Computed values

antipolar Pbca ZrO2 co-doped with 12.5% Gd and 6.25% Ti on the cation sublattice and charge-compensated by 3.12% vacancies on the O sublattice, 0 GPa, Zr26Gd4Ti2O62 quasirandom supercell, single configuration by LDA (remark: not checked against measurements; the polar phase is strongly distorted) -> energy relative to the polar Pca21 phase 7.0 meV per formula unit
monoclinic (P21/c) ZrO2 with Ga on 6.25% of the cation sites and compensating vacancies on 1.56% of the O sites, stress-free, one quasi-random Zr30Ga2O63 cell by HSE06 on r2SCAN+rVV10 geometries (remark: not checked against measurements) -> energy relative to the polar Pca21 phase -58.5 meV per formula unit
monoclinic (P21/c) Hf0.5Zr0.5O2 with V on 6.25% of cation sites and N on 3.12% of anion sites, 0 GPa, Hf15Zr15V2O62N2 quasirandom supercell, single configuration by PBEsol (remark: not checked against measurements) -> energy relative to the polar Pca21 phase -60.3 meV per formula unit
P21/c HfO2 with 18.8% of the cations replaced by La, charge-balanced by O vacancies at 4.69% site concentration, 0 GPa, Hf26La6O61 quasirandom supercell, single configuration by PBEsol (remark: not checked against measurements; the polar phase is strongly distorted) -> energy relative to the polar Pca21 phase 4.3 meV per formula unit
tetragonal (P42/nmc) ZrO2 with Mg on 6.25% of the cation sites and compensating vacancies on 3.12% of the O sites, stress-free, one quasi-random Zr30Mg2O62 cell by PBEsol (remark: the same calculation in r2SCAN+rVV10 missed its lab check) -> energy relative to the polar Pca21 phase -14.6 meV per formula unit
Pb-doped antipolar orthorhombic Pbca ZrO2 with 3.12% Pb on the cation sites and 1.56% charge-compensating O vacancies on the O sites, 0 GPa, Zr31PbO63 quasirandom supercell, single configuration by r2SCAN (remark: not checked against measurements) -> energy relative to the polar Pca21 phase -6.9 meV per formula unit
lutetium and niobium co-doped o-HfO2 (Pbcn), dopant contents 12.5% Lu and 12.5% Nb of cation sites, 0 GPa, Hf24Lu4Nb4O64 quasirandom supercell, single configuration by r2SCAN+rVV10 (remark: not checked against measurements) -> energy relative to the polar Pca21 phase 52.8 meV per formula unit
tetragonal (P42/nmc) phase of Hf0.5Zr0.5O2 doped with Zn on 9.38% of cation sites, with 4.69% of the O sites vacant for charge compensation, 0 GPa, Zr15Hf14Zn3O61 quasirandom supercell, single configuration by r2SCAN+rVV10 (remark: this method missed its lab check; the tetragonal cell is distorted, and is tetragonal only on average) -> energy relative to the polar Pca21 phase -37.4 meV per formula unit
antipolar Pbca ZrO2 co-doped with 6.25% Y and 3.12% Ge on the cation sublattice and charge-compensated by 1.56% vacancies on the O sublattice, 0 GPa, Zr29Y2GeO63 quasirandom supercell, single configuration by LDA (remark: not checked against measurements) -> energy relative to the polar Pca21 phase -6.0 meV per formula unit
antipolar Pbca phase of HfO2 with Y and Ta substituted on 3.12% and 3.12% of the cation sites, respectively, 0 GPa, Hf30YTaO64 quasirandom supercell, single configuration by r2SCAN (remark: not checked against measurements) -> energy relative to the polar Pca21 phase -15.9 meV per formula unit
antipolar orthorhombic (Pbca) HfO2 with Y on 6.25% of cation sites, compensating vacancies on 1.56% and uncompensated vacancies on 1.56% of O sites, 0 GPa, Hf30Y2O62 quasirandom supercell, single configuration by r2SCAN (remark: not checked against measurements) -> energy relative to the polar Pca21 phase -7.5 meV per formula unit
tetragonal (P42/nmc) phase of HfO2 doped with Ba on 9.38% of cation sites, with 4.69% of the O sites vacant for charge compensation, 0 GPa, Hf29Ba3O61 quasirandom supercell, single configuration by HSE06 on r2SCAN+rVV10 geometries (remark: the same calculation in r2SCAN+rVV10 missed its lab check; a more distorted form of the stress-free polar phase is lower; the tetragonal cell is distorted, and is tetragonal only on average) -> energy relative to the polar Pca21 phase -75.3 meV per formula unit
cerium-doped ZrO2, antipolar orthorhombic phase (Pbca), dopant concentration 6.25% of cation sites, 0 GPa, Zr30Ce2O64 quasirandom supercell, single configuration by LDA (remark: not checked against measurements) -> energy relative to the polar Pca21 phase -9.1 meV per formula unit
Zn-doped antipolar orthorhombic Pbca Hf0.5Zr0.5O2 with 3.12% Zn on the cation sites and 1.56% charge-compensating O vacancies on the O sites, 0 GPa, Zr16Hf15ZnO63 quasirandom supercell, single configuration by PBEsol (remark: not checked against measurements) -> energy relative to the polar Pca21 phase -9.3 meV per formula unit
monoclinic (P21/c) ZrO2 with Ge on 6.25% of the cation sites and uncompensated vacancies on 3.12% of the O sites, stress-free, one quasi-random Zr30Ge2O62 cell by r2SCAN (remark: not checked against measurements) -> energy relative to the polar Pca21 phase -30.8 meV per formula unit
tetragonal (P42/nmc) phase of Hf0.5Zr0.5O2 doped with Cd on 3.12% of cation sites, with 1.56% of the O sites vacant for charge compensation, 0 GPa, Zr16Hf15CdO63 quasirandom supercell, single configuration by r2SCAN+rVV10 (remark: this method missed its lab check) -> energy relative to the polar Pca21 phase 38.9 meV per formula unit
monoclinic HfO2 (P21/c) alloyed with Sc and Ta at 12.5% and 12.5% of the metal sites, respectively, 0 GPa, Hf24Sc4Ta4O64 quasirandom supercell, single configuration by HSE06 on r2SCAN+rVV10 geometries (remark: not checked against measurements) -> energy relative to the polar Pca21 phase -69.0 meV per formula unit
P42/nmc-phase ZrO2 with 3.12% Sn cation substitution and uncompensated vacancies on 1.56% of the O sites, 0 GPa, Zr31SnO63 quasirandom supercell, single configuration by LDA (remark: the same calculation in r2SCAN+rVV10 missed its lab check) -> energy relative to the polar Pca21 phase 2.7 meV per formula unit
monoclinic (P21/c) HfO2 with Al on 18.8% of the cation sites and compensating vacancies on 4.69% of the O sites, stress-free, one quasi-random Hf26Al6O61 cell by PBEsol (remark: not checked against measurements; the polar phase is strongly distorted) -> energy relative to the polar Pca21 phase -90.3 meV per formula unit
nonpolar orthorhombic Pbcn HfO2 co-doped with 6.25% Ta on the cation sublattice and 3.12% N on the anion sublattice, 0 GPa, Hf30Ta2O62N2 quasirandom supercell, single configuration by PBEsol (remark: not checked against measurements) -> energy relative to the polar Pca21 phase 54.6 meV per formula unit
Ge-doped tetragonal Hf0.25Zr0.75O2 (P42/nmc) with 6.25% of the cation sites substituted, 0 GPa, Zr23Hf7Ge2O64 quasirandom supercell, single configuration by LDA (remark: the same calculation in r2SCAN+rVV10 missed its lab check) -> energy relative to the polar Pca21 phase -19.7 meV per formula unit
antipolar Pbca phase of ZrO2 with In and Ta substituted on 3.12% and 3.12% of the cation sites, respectively, 0 GPa, Zr30InTaO64 quasirandom supercell, single configuration by r2SCAN (remark: not checked against measurements) -> energy relative to the polar Pca21 phase -10.2 meV per formula unit
monoclinic (P21/c) ZrO2 with Ga on 12.5% of cation sites and F on 6.25% of anion sites, 0 GPa, Zr28Ga4O60F4 quasirandom supercell, single configuration by HSE06 on r2SCAN+rVV10 geometries (remark: not checked against measurements) -> energy relative to the polar Pca21 phase -51.1 meV per formula unit
P21/c Hf0.5Zr0.5O2 with 3.12% of the cations replaced by Be, charge-balanced by O vacancies at 1.56% site concentration, 0 GPa, Zr16Hf15BeO63 quasirandom supercell, single configuration by r2SCAN+rVV10 (remark: not checked against measurements) -> energy relative to the polar Pca21 phase -40.1 meV per formula unit
antipolar orthorhombic ZrO2 (Pbca) with 6.25% N substitution on the anion sublattice and 3.12% compensating vacancies on the O sublattice, no external stress, supercell composition Zr32O58N4 by r2SCAN (remark: not checked against measurements; the polar phase is strongly distorted; a more distorted form of the stress-free polar phase is lower) -> energy relative to the polar Pca21 phase -19.4 meV per formula unit
P42/nmc ZrO2 containing 6.25 cation% Al, 6.25 cation% Ga and compensating vacancies on 3.12% of O sites, 0 GPa, Zr28Al2Ga2O62 quasirandom supercell, single configuration by r2SCAN+rVV10 (remark: this method missed its lab check; the polar phase is strongly distorted; the tetragonal cell is distorted, and is tetragonal only on average) -> energy relative to the polar Pca21 phase -25.6 meV per formula unit
non-polar orthorhombic (Pbcn) Hf0.5Zr0.5O2 with Ce on 3.12% of the cation sites, stress-free, one quasi-random Zr16Hf15CeO64 cell by HSE06 on r2SCAN+rVV10 geometries (remark: not checked against measurements) -> energy relative to the polar Pca21 phase 21.3 meV per formula unit
P21/c ZrO2 with 9.38% of the cations replaced by Pb, charge-balanced by O vacancies at 4.69% site concentration, 0 GPa, Zr29Pb3O61 quasirandom supercell, single configuration by r2SCAN+rVV10 (remark: not checked against measurements) -> energy relative to the polar Pca21 phase -0.3 meV per formula unit
monoclinic (P21/c) HfO2 with Ta on 12.5% of cation sites and N on 6.25% of anion sites, 0 GPa, Hf28Ta4O60N4 quasirandom supercell, single configuration by PBEsol (remark: not checked against measurements) -> energy relative to the polar Pca21 phase -75.2 meV per formula unit
monoclinic (P21/c) HfO2 with Al on 6.25% of cation sites and F on 3.12% of anion sites, 0 GPa, Hf30Al2O62F2 quasirandom supercell, single configuration by PBEsol (remark: not checked against measurements) -> energy relative to the polar Pca21 phase -59.7 meV per formula unit
non-polar orthorhombic (Pbcn) HfO2 with uncompensated vacancies on 3.12% of the O sites, stress-free, Hf32O62 cell by r2SCAN+rVV10 (remark: not checked against measurements) -> energy relative to the polar Pca21 phase 93.5 meV per formula unit
tetragonal (P42/nmc) phase of HfO2 doped with Ba on 6.25% of cation sites, with 3.12% of the O sites vacant for charge compensation, 0 GPa, Hf30Ba2O62 quasirandom supercell, single configuration by r2SCAN+rVV10 (remark: this method missed its lab check; the tetragonal cell is distorted, and is tetragonal only on average) -> energy relative to the polar Pca21 phase 3.4 meV per formula unit